Crystal; System; Method; Remark; Coadsorption energy E_coads of both reactant molecules (negative = bound) [eV]; Reaction energy from separated reactants to separated products at the most favorable site found [eV]
a-SiO₂ surface at a coverage of 4.1 Si-CH₃ nm⁻²; etch step (*O)2Si(CH3)2 + HF(g) + H2O(g) → (*O)2SiF(CH3) + CH4(g) + H2O(g) (HF replacing CH3, with H2O as the proton's relay), site: Si, initial bonds: O 1.64 Å, O 1.65 Å, C 1.84 Å, C 1.85 Å, bond broken: 1.85 Å, cell area: 1.45 nm²; HSE06-D3(BJ)//r2SCAN+rVV10; "not checked against measurements; one patch of a glass that a learned potential made; one site of one small amorphous model"; -0.95; -2.17